Calculated properties

baddeleyite (ZrO2), pair made of a germanium-for-zirconium substitution and a germanium-for-zirconium substitution (GeZr–GeZr), charge -1, spin 1/2, about C1 symmetry, nucleus: Zr with 7 O at 2.05 to 2.27 Å, 3.64 Å from the atom with the most spin
functional: DD-PBE0 on HSE06 geometries
remark: this charge is never the stable one; the isotropic part is numerically unsure by about 3 MHz; the isotropic part lacks core polarization
⁹¹Zr Fermi contact term A_iso: -5.98 MHz